Si dangling bond (back-bonded to one Ge, one O and one Si) with added F near the interface between HfO<sub>2</sub>/SiO<sub>2</sub> and Si<sub>0.75</sub>Ge<sub>0.25</sub>(001) strained to the Si lattice, 0.6 Å into Si<sub>0.75</sub>Ge<sub>0.25</sub> from interface 1 (top (001) face of Si<sub>0.75</sub>Ge<sub>0.25</sub>, in contact with SiO<sub>2</sub>) by DFT-r2SCAN (remark: one site in one model; the site was built around H, so may be tight; a lower structure may be missing; not checked against measurements) => binding energy (positive if bound) relative to interstitial F 6.5 Å into the Si0.75Ge0.25 (Fermi level at the VBM of Si0.75Ge0.25) 3.07 eV, binding energy (positive if bound) relative to interstitial F 6.5 Å into the Si0.75Ge0.25 (Fermi level at mid-gap of Si0.75Ge0.25) 3.35 eV, binding energy (positive if bound) relative to interstitial F 6.5 Å into the Si0.75Ge0.25 (Fermi level at the CBM of Si0.75Ge0.25) 3.29 eV